DFT results

crystal & space group & case & theory & remark & height of He above the outermost host atom [Å] \\
\hline
cubic Si & Fd$\bar{3}$m & cleavage along a (111) plane decorated with He interstitials, 1.95 He atoms/nm² (1 per 4 primitive surface cells), charge-neutral supercell, cleaved between atomic layers 2.36 Å apart, He on the relaxed cleavage surface & r²SCAN & the height means little; the guest has left the surface & 5.43 \\